At the PET-MAD, on a structure that it relaxed and DFT didn't level, the (112) face of CaBe2Ge2-type NdNi2As2 shows an adsorption energy of atomic carbon with the structure optimized and evaluated by a machine-learning potential of 2.22 eV, an adsorption energy of atomic oxygen with the structure optimized and evaluated by a machine-learning potential of -0.64 eV and an E_ads(C) − E_ads(O) (MLIP relaxation and energies) of 2.86 eV.
At the learned potential, on a structure that it relaxed and DFT didn't level, the (110) face of Heusler ScPt2In shows an adsorption energy of atomic carbon with the structure optimized and evaluated by a machine-learning potential of 2.48 eV, an adsorption energy E_ads of CH3 (structure optimized and energy computed with a machine-learning interatomic potential) of 0.62 eV and an adsorption energy difference E_ads(C) − E_ads(CH3) from MLIP relaxations of 1.86 eV.
At the PET-MAD, on a structure that it relaxed and DFT didn't level, the (011) face of orthorhombic RhGe shows an adsorption energy of atomic carbon with the structure optimized and evaluated by a machine-learning potential of 3.46 eV, an adsorption energy E_ads of CH3 (structure optimized and energy computed with a machine-learning interatomic potential) of 0.22 eV and an adsorption energy difference E_ads(C) − E_ads(CH3) from MLIP relaxations of 3.24 eV.
At the PET-MAD, on a structure that it relaxed and DFT didn't level, the (101) face of ScNiSn [Pnma, no. 62] shows an adsorption energy of atomic carbon with the structure optimized and evaluated by a machine-learning potential of 1.49 eV.